Q: What does PBEsol ΔSCF on r2SCAN+rVV10 geometries give for an N atom (bonded to H, and to O and 2 Hf of the surface) of intact adsorbed NH on monoclinic HfO2(-111) hydroxylated to 2.3 bridged and 2.3 terminal OH groups/nm² (coverage 0.76 per nm²) (remark: not checked against measurements)?
A: The N 1s core-level shift with respect to N bound to 3 H atoms in gaseous NH3 is -0.99 eV.